1. BeSiAsP (space group I2_12_12_1), negative charge carriers (e⁻): r²SCAN + SOC thermopower S with 1e+18 carriers/cm³ at 900 K -561 μV/K, thermopower S with 1e+19 carriers/cm³ at 900 K -372 μV/K, thermopower S with 1e+20 carriers/cm³ at 900 K -202 μV/K, thermopower S with 1e+21 carriers/cm³ at 900 K -99 μV/K